DFT results

single Al adatom at a type-A step edge (square microfacet) of Pd(111) by transition-state theory on RPBE with PBEsol's prefactor (remark: the same calculation in r2SCAN+rVV10 missed its lab check on barriers; the adatom is metastable, as it's lower once it enters or rearranges the surface; the slab's magnetism may be an artefact; only a scale, as the barrier is under 3 kT) -> terrace hopping rate per path at 400 °C 3.3e+11 s⁻¹
Nb/Ir(100), single adatom at a close-packed step by transition-state theory on PBEsol with r²SCAN+rVV10's prefactor (remark: the same calculation in r2SCAN+rVV10 missed its lab check on barriers) -> terrace hopping rate per path at 25 °C 8e-10 s⁻¹, terrace hopping rate per path at 100 °C 1.7e-05 s⁻¹, terrace hopping rate per path at 250 °C 1.5 s⁻¹, terrace hopping rate per path at 400 °C 800 s⁻¹
single Ru adatom at a type-A step edge (square microfacet) of Hf(0001) by transition-state theory on RPBE with PBEsol's prefactor (remark: the same calculation in r2SCAN+rVV10 missed its lab check on barriers; the slab's magnetism may be an artefact) -> terrace hopping rate per path at 25 °C 1.2e+07 s⁻¹, terrace hopping rate per path at 100 °C 1.4e+08 s⁻¹, terrace hopping rate per path at 250 °C 2.5e+09 s⁻¹, terrace hopping rate per path at 400 °C 1.2e+10 s⁻¹
a single Al adatom at a B step (with a triangular microfacet), with Mg in every second site of its edge, of Al(111) by transition-state theory on r²SCAN+rVV10 (remark: this method missed its lab check on barriers; the added element's arrangement is assumed; only a scale, as the barrier is under 3 kT) -> terrace hopping rate per path at 100 °C 1.9e+11 s⁻¹, terrace hopping rate per path at 250 °C 3.8e+11 s⁻¹, terrace hopping rate per path at 400 °C 5.7e+11 s⁻¹
single Zn adatom at a type-A step edge (square microfacet) of Re(0001) by transition-state theory on PBEsol with r²SCAN+rVV10's prefactor (remark: the same calculation in r2SCAN+rVV10 missed its lab check on barriers) -> terrace hopping rate per path at 25 °C 2.6e+10 s⁻¹, terrace hopping rate per path at 100 °C 6.3e+10 s⁻¹
one Pt adatom at the triangular-microfaceted B step of the Ru(0001) surface by transition-state theory on PBEsol (remark: the same calculation in r2SCAN+rVV10 missed its lab check on barriers) -> terrace hopping rate per path at 25 °C 4.4e+06 s⁻¹, terrace hopping rate per path at 100 °C 6e+07 s⁻¹, terrace hopping rate per path at 250 °C 1.2e+09 s⁻¹, terrace hopping rate per path at 400 °C 6.2e+09 s⁻¹
one Hf adatom at the triangular-microfaceted B step of the Ag(111) surface by transition-state theory on PBEsol with r²SCAN+rVV10's prefactor (remark: the same calculation in r2SCAN+rVV10 missed its lab check on barriers; the adatom is metastable, as it's lower once it enters or rearranges the surface; only a scale, as the barrier is under 3 kT) -> terrace hopping rate per path at 25 °C 5.3e+11 s⁻¹, terrace hopping rate per path at 100 °C 6.4e+11 s⁻¹, terrace hopping rate per path at 250 °C 8e+11 s⁻¹, terrace hopping rate per path at 400 °C 9.1e+11 s⁻¹
a single Ti adatom at a close-packed step of fcc Co(100) by transition-state theory on r²SCAN+rVV10 with RPBE's prefactor (remark: this method missed its lab check on barriers) -> terrace hopping rate per path at 25 °C 4.5e+07 s⁻¹, terrace hopping rate per path at 100 °C 4e+08 s⁻¹, terrace hopping rate per path at 250 °C 4.8e+09 s⁻¹, terrace hopping rate per path at 400 °C 1.9e+10 s⁻¹